| compound | symmetry | system | functional | calculated smallest direct gap [eV] |
|---|---|---|---|---|
| BiAlSr2O6 | Fm-3m, #225 | at 6 GPa | PBE+D3(BJ) | 0.764 |
| BaAgAs | P63/mmc | - | r²SCAN | 0.330 |
| soda niter (sodium nitrate) | - | +1.5% biaxial strain in the (11-20) plane, other dimensions held | LDA | 3.146 |
| CSiO4 | Imm2, #44 | at 7.5 GPa | HSE06 | 7.393 |
| Ga2InScO6 | R3, #146 | +2.25% biaxial strain in the (0001) plane | r²SCAN | 3.161 |
| ordered Ge1.5Si1.5N4 | Imm2, #44 | - | PBE0@PBE | 4.074 |
| α-cesium tin iodide | - | -1.6% biaxial strain in the (111) plane | B3PW91 | 1.063 |
| ordered Mg0.75Zn0.25Se | P-6m2, #187 | - | HSE06@PBE | 1.566 |